r²SCAN gives La2NiO4 (Fmmm) (+6.75% shear strain between [001] and [110]) (remark: doubtful: the cell's symmetry or starting geometry may have kept it from a lower structure) a longest distance from La to its first shell of neighbours of 2.845 Å.